Pd4Pt2Ge3 in Amm2 by HSE06 (remark: doubtful: the cell and its end members may not have kept one structure) → energy of mixing from Pt2Ge and Pd2Ge in the P-62m structure -36.80 meV/atom